At the MACE-MPA-0+D3(BJ) (machine-learned potential) level, an oxygen substitutional on nitrogen (O_N) in tetragonal Ca₂LiNSe [P4/mmm] (1 out of 8) shows a substitutional energy of -3.33 eV.
According to GGA-PBEsol, Lu substituting for Y in Mg3Y2Cu [R-3m] (1 in 8) has a substitutional energy of 0.14 eV.
At the SG4 level, a mercury substitutional on gold (Hg_Au) in hexagonal Au₃Ni₂Ti₃ [P-62m] (1 out of 9) (remark: doubtful: it includes the strain energy of another functional's geometry) shows a substitutional energy of 0.57 eV.
According to vdW-DF2, a gold substitutional on magnesium (Au_Mg) in tetragonal MgSnTi₂ [P4/mmm] (1 out of 8) (remark: doubtful: it includes the strain energy of another functional's geometry) has a substitutional energy of -0.29 eV.